Calculated properties

Task: estimate the PBEsol result for NdO2 (Fm-3m) (at 4 GPa).
Answer: magnetic moment 0.7 μB/atom

Task: estimate the LDA result for tetragonal PdTiGe (No. 129).
Answer: calculated band gap 0.0 eV

Task: estimate the PBE0@PBE result for trigonal ordered InSe<sub>0.75</sub>S<sub>0.25</sub> (No. 156) (+1% biaxial strain in the (0001) plane).
Answer: calculated band gap 1.5 eV

Q: What does PBE+U give for AuV3O8 (P21/m)?
A: The largest spin moment on one atom is 0.000 μB.